Calculated properties

DFT (PBEsol) predicts that Ca diffusion along the Σ11 symmetric tilt grain boundary of fcc Rh with boundary plane (113) and tilt axis [1-10] (remark: the same calculation in r2SCAN missed its lab check) has an energy of substitutional Ca above the most favourable Ca configuration there of 0.00 eV and an E(Ca_Rh + V_Rh pair) − E(most stable Ca state there) of 0.11 eV.